First-principles data

WC run on Al2O3 (P2_1/c), (010) face, 6.0-Å-thick slab (remark: doubtful: it includes the strain energy of another functional's geometry) finished: surface energy = 1.48 J m-2; vs expt.: Al2O3 (phase not stated): mean surface energy 0.905 J/m² (face)
PET-OMat-S+D3(BJ) (machine-learned potential) run on RbSrSb (P4/nmm), (100) face, 11.2-Å-thick slab finished: surface energy = 0.44 J m-2
GGA-PBEsol run on CaMn4Ge6 (I-42m), (001) face, 4.4-Å-thick slab finished: surface energy = 1.52 J m-2
GGA-PBEsol run on face-centered cubic Pt, (311) face, 5.9-Å-thick slab finished: surface energy = 2.17 J m-2; vs expt.: Pt (Fm-3m): mean surface energy 2.28 J/m² (polycrystal)
optB88-vdW run on TaNb3C2N2 (P-6m2), (11-20) face, 4.5-Å-thick slab (remark: doubtful: it includes the strain energy of another functional's geometry) finished: surface energy = 3.13 J m-2
r²SCAN+SOC run on BaSrIrGa (R3m), (11-20) face, 6.5-Å-thick slab (remark: doubtful: it includes the strain energy of another functional's geometry) finished: surface energy = 0.66 J m-2
HSE run on Pd2Ni (I4/mmm), (100) face, 4.1-Å-thick slab (remark: doubtful: it includes the strain energy of another functional's geometry) finished: surface energy = 1.53 J m-2
r²SCAN+SOC run on Ti2InN MAX phase, (11-20) face, 7.6-Å-thick slab (remark: doubtful: it includes the strain energy of another functional's geometry) finished: surface energy = 1.88 J m-2
HSE run on HfPdCuIn (F-43m), (110) face, 6.8-Å-thick slab (remark: doubtful: it includes the strain energy of another functional's geometry) finished: surface energy = 1.64 J m-2
HSE run on HfTiTe4 (Imma), (110) face, 11.0-Å-thick slab (remark: doubtful: it includes the strain energy of another functional's geometry) finished: surface energy = 0.34 J m-2
EAM (force field) run on Ta2MoFe (Fm-3m), (110) face, 4.4-Å-thick slab finished: surface energy = 2.17 J m-2
GGA-PBEsol run on BaGaAl (P4/nmm), (100) face, 6.7-Å-thick slab finished: surface energy = 0.78 J m-2